hexagonal Ta₂WN₃ (P6̄, no. 174) was studied in DFT (LDA), where its near-Fermi-level density of states (DOS, window half-width ≈ 0.2 eV) equals 0.361 states/eV per atom.
NbMo (Cmmm) (+5.4% shear strain between [010] and [001]) was studied in DFT (PBEsol), where its near-Fermi-level density of states (DOS, window half-width ≈ 0.2 eV) equals 0.616 states/eV per atom, its mean magnitude of the group velocity on the Fermi surface equals 7.617 10⁵ m/s, its elastic strain energy equals 18.72 meV per atom and its shear stress τ equals 6.684 GPa.
Within rev-vdW-DF2, monoclinic Pt₃TeSSe₄ (Cm, no. 8) (P = 2 GPa) is found to have a near-Fermi-level density of states (DOS, window half-width ≈ 0.2 eV) of 0.242 states/eV per atom.
tetragonal Si₅C₃Ge₂ (I4̄m2, no. 119) (+1.5% (001) biaxial strain) was studied in GFN1-xTB (tight binding), where its near-Fermi-level density of states (DOS, window half-width ≈ 0.2 eV) equals 0.061 states/eV per atom.
Within DFT (PBE), hexagonal WSiC₂ (P6₃mc, no. 186) (-1.5% (0001) biaxial strain) is found to have a near-Fermi-level density of states (DOS, window half-width ≈ 0.2 eV) of 0.481 states/eV per atom, an elastic strain energy of 7.802 meV per atom and an average in-plane normal stress (+ tensile, − compressive) of -7.216 GPa.
Within DFT (PBEsol), hexagonal Li₄CuAsF₃ (P6/mmm, no. 191) (+1.5% axial strain in the [0001] direction) is found to have a near-Fermi-level density of states (DOS, window half-width ≈ 0.2 eV) of 0.451 states/eV per atom and an elastic strain energy of 0.745 meV per atom.
Within optB88-vdW, Mn6AlGaC2 (Fm-3m) (+1.6% uniaxial strain along [111]) is found to have a near-Fermi-level density of states (DOS, window half-width ≈ 0.2 eV) of 0.781 states/eV per atom, a spin polarization around the Fermi energy of -39.96 % and a largest local magnetic moment (spin contribution) of 1.348 μB.
rhombohedral Ni₃PSn₂Cl (R3m, no. 160) (+1% axial strain in the [112̄0] direction) was studied in vdW-DF-C09, where its near-Fermi-level density of states (DOS, window half-width ≈ 0.2 eV) equals 0.505 states/eV per atom.
cubic TaPtSi (F4̄3m, no. 216) was studied in DFT (PBEsol), where its near-Fermi-level density of states (DOS, window half-width ≈ 0.2 eV) equals 1.161 states/eV per atom and its mean magnitude of the group velocity on the Fermi surface equals 2.677 10⁵ m/s.
Within MS2, tetragonal Cd₇Pb (P4/mmm, no. 123) is found to have a near-Fermi-level density of states (DOS, window half-width ≈ 0.2 eV) of 0.377 states/eV per atom.
Within DFT (PBE), AgNiCu2Al4 (Pmmm) is found to have a near-Fermi-level density of states (DOS, window half-width ≈ 0.2 eV) of 0.224 states/eV per atom.
hexagonal TiCoSi (P6̄2m, no. 189) (-2% axial strain in the [11̄00] direction) was studied in DFT (PBEsol), where its near-Fermi-level density of states (DOS, window half-width ≈ 0.2 eV) equals 0.680 states/eV per atom, its elastic strain energy equals 4.136 meV per atom and its uniaxial tensile stress (negative in compression) equals -5.344 GPa.
MoSi2-type Au₂Al (-1% axial strain in the [001] direction) was studied in DFT (PBEsol), where its near-Fermi-level density of states (DOS, window half-width ≈ 0.2 eV) equals 0.242 states/eV per atom, its mean magnitude of the group velocity on the Fermi surface equals 11.45 10⁵ m/s, its elastic strain energy equals 0.689 meV per atom and its uniaxial tensile stress (negative in compression) equals -1.015 GPa.
Within revPBE, tetragonal ordered Zr₀.₄Ti₀.₆N (I4/mmm, no. 139) (+0.75% (001) biaxial strain) is found to have a near-Fermi-level density of states (DOS, window half-width ≈ 0.2 eV) of 0.427 states/eV per atom.
Cu6InBi (Pmm2) was studied in DFT (r2SCAN), where its near-Fermi-level density of states (DOS, window half-width ≈ 0.2 eV) equals 0.263 states/eV per atom.
monoclinic GeSi₂C₂Sn (Cm, no. 8) (+1.5% (100) biaxial strain) was studied in DFT (PBE), where its near-Fermi-level density of states (DOS, window half-width ≈ 0.2 eV) equals 0.087 states/eV per atom, its elastic strain energy equals 5.351 meV per atom and its average in-plane normal stress (+ tensile, − compressive) equals 3.776 GPa.
hexagonal PbC₇ (P6̄m2, no. 187) was studied in PBE+D3(BJ) (remark: doubtful), where its near-Fermi-level density of states (DOS, window half-width ≈ 0.2 eV) equals 0.128 states/eV per atom.
Within rev-vdW-DF2, hexagonal Ni₂In (remark: doubtful) is found to have a near-Fermi-level density of states (DOS, window half-width ≈ 0.2 eV) of 0.654 states/eV per atom.
CuPbH3 (Pm-3m) was studied in DFT (PBEsol), where its near-Fermi-level density of states (DOS, window half-width ≈ 0.2 eV) equals 0.211 states/eV per atom.
Si (Pm-3m) was studied in PW91, where its near-Fermi-level density of states (DOS, window half-width ≈ 0.2 eV) equals 0.434 states/eV per atom and its mean magnitude of the group velocity on the Fermi surface equals 13.03 10⁵ m/s.
tetragonal SrZrB₄C₄ (P4/m, no. 83) was studied in revPBE, where its near-Fermi-level density of states (DOS, window half-width ≈ 0.2 eV) equals 0.097 states/eV per atom.
C11b niobium disilicide was studied in DFT (r2SCAN), where its near-Fermi-level density of states (DOS, window half-width ≈ 0.2 eV) equals 0.285 states/eV per atom and its mean magnitude of the group velocity on the Fermi surface equals 7.329 10⁵ m/s.
In experiments on WN (phase not stated), the Young's modulus is 390 GPa (single crystal). Within DFT (PBEsol), delta-tungsten mononitride is found to have a near-Fermi-level density of states (DOS, window half-width ≈ 0.2 eV) of 0.501 states/eV per atom, a Hill-averaged shear modulus GH of 183.7 GPa, a Young's modulus (Voigt–Reuss–Hill average) of 478.9 GPa, an elastic constant C11 of 693.9 GPa, an elastic constant C12 of 204.6 GPa and an elastic constant C13 of 280.6 GPa.
Within r2SCAN+rVV10, gamma-CuTi-type ZrAg (-1.5% (100) biaxial strain) is found to have a near-Fermi-level density of states (DOS, window half-width ≈ 0.2 eV) of 0.541 states/eV per atom and a mean magnitude of the group velocity on the Fermi surface of 4.976 10⁵ m/s.